Compound & Space group & Method & Result \\
\hline
CuLa$_{2}$Se$_{5}$Sn & Cmc2$_{1}$ & r2SCAN+rVV10 & average Bader volume of La 21.5 Å³; average Bader volume of Cu 14.2 Å³; average Bader volume of Sn 20.5 Å³; average Bader volume of Se 28.7 Å³ \\
MnNa$_{4}$S$_{8}$Sn$_{3}$ & R$\bar{3}$m & r²SCAN & first-neighbor distance r(Mn–S) 2.61 Å; first-neighbor distance r(Sn–S) 2.65 Å; first-neighbor distance r(Na–S) 2.84 Å \\
O$_{8}$P$_{2}$PbPt & C2/m & r2SCAN shifted to the HSE06 gap & n(0) 1.98; ε$_{inf}$ 3.92; index of refraction at 589 nm 2.04; long-wavelength birefringence 0.110; 589 nm birefringence 0.130; V-number 23 \\
Sc6PdAs2S3 & C2/m & r²SCAN & second-order elastic constant C$_{46}$ -10.6 GPa \\
C$_{18}$H$_{16}$S$_{2}$ & P$\bar{1}$ & r2SCAN+rVV10 & average Bader volume of C 9.8 Å³; average Bader volume of H 6.6 Å³; average Bader volume of S 23.1 Å³ \\
C$_{2}$H$_{8}$Ag$_{2}$ClN$_{5}$O$_{3}$S$_{2}$ & P$\bar{1}$ & r2SCAN+rVV10 & energy separation between the two highest valence bands 0.07 eV \\
FN$_{2}$Pu$_{2}$ & C2/m & r²SCAN & first-neighbor distance r(Pu–N) 2.24 Å; first-neighbor distance r(Pu–F) 2.66 Å \\
BiIn2RuO8 & Cmmm & r²SCAN & energy separation to the next valence band of the same spin 0.10 eV \\